When a P antisite on the In site (P(In)) in CuPt-ordered In2AsP (crystallographic site 3a located at 0, 0, 0) is calculated with DD-RSH-CAM, the trap level E_t − E_v (+/2+) is 0.85 eV, the trap depth E_c − E_t (+/2+) is 0.02 eV, the trap level E_t − E_v (0/+) is 0.87 eV and the trap depth E_c − E_t (0/+) is 0.00 eV.
When a S monovacancy (V(S)) in Al2 C1 S1 in I-42d, No. 122 is calculated with r2SCAN with HSE06 band edges (remark: further charges may be stable), the trap level E_t − E_v (+/2+) is 1.41 eV, the trap depth E_c − E_t (+/2+) is 1.12 eV, the trap level E_t − E_v (0/+) is 1.66 eV and the trap depth E_c − E_t (0/+) is 0.86 eV.
When interstitial Ce in ceria (CeO2) in Fm-3m is calculated with r2SCAN with HSE06 band edges (remark: further charges may be stable), the trap level E_t − E_v (3+/4+) is 2.30 eV, the trap depth E_c − E_t (3+/4+) is 1.21 eV, the trap level E_t − E_v (2+/3+) is 2.41 eV and the trap depth E_c − E_t (2+/3+) is 1.10 eV.
When a Sc interstitial (Sc(i)) in O4 Sc2 Sr1 in Pnma, No. 62 is calculated with r2SCAN with HSE06 band edges, the trap level E_t − E_v (2+/3+) is 3.70 eV, the trap depth E_c − E_t (2+/3+) is 1.45 eV, the trap level E_t − E_v (+/2+) is 4.59 eV, the trap depth E_c − E_t (+/2+) is 0.56 eV, the trap level E_t − E_v (0/+) is 4.68 eV and the trap depth E_c − E_t (0/+) is 0.48 eV.
When Sr vacancy in SrCaTeSe in R3m is calculated with r2SCAN+rVV10 with HSE06 band edges, the trap level E_t − E_v (2-/-) is 0.79 eV and the trap depth E_c − E_t (2-/-) is 1.63 eV.
We ran HSE06 hybrid DFT on an I monovacancy (V(I)) in C10H14Cu2I2N4Se2 in P21/c, No. 14 and found that its trap level E_t − E_v (0/+) is 2.15 eV, its trap depth E_c − E_t (0/+) is 1.40 eV, its trap level E_t − E_v (-/0) is 2.68 eV and its trap depth E_c − E_t (-/0) is 0.87 eV.
When F at the O position (F(O)) in Al1 B6 O18 Sr6 Y1 in R-3, No. 148 (18f (0.01, 0.26, 0.2)) is calculated with HSE06 hybrid DFT (remark: further charges may be stable), the trap level E_t − E_v (-/+) is 5.23 eV and the trap depth E_c − E_t (-/+) is 1.59 eV.
When Se vacancy in Cu2CdSiSe2S2 in C2 is calculated with DD-RSH-CAM, the trap level E_t − E_v (0/2+) is 0.69 eV, the trap depth E_c − E_t (0/2+) is 1.72 eV, the trap level E_t − E_v (-/0) is 2.32 eV and the trap depth E_c − E_t (-/0) is 0.08 eV.